Within DFT-PBEsol, AlGaO3 (R3c) (-0.5% uniaxial strain along [0001]) is found to have a lattice constant a of 4.898 Å, a lattice constant c of 13.14 Å, a density of 5.280 g/cm³, a mean distance to the nearest neighbour of 1.885 Å, a shortest distance from O to its first shell of neighbours of 1.877 Å and a longest distance from O to its first shell of neighbours of 2.092 Å.